GAM predicts that HfSe6TiZr in Cm (+2% strain along the [100] axis, no transverse cell relaxation) (remark: doubtful: the gap is so narrow that the bands may be crossed or inverted) has a calculated band gap Eg of 0.08 eV. LDA (VWN) predicts that Au9MnTa2 in P4/mmm has a calculated band gap Eg of 0.00 eV.